BaB6 (barium hexaboride) [Pm-3m, no. 221] | HSE06 (remark: doubtful: it includes the strain energy of another functional's geometry) | ΔH_f -0.46 eV/atom [experiment: formation enthalpy -79.6 kcal/mol (298 K)]
delta-AuSn, Si-on-Au substitution (Si_Au), 1 out of 16 | PBEsol | ΔE_sub 0.96 eV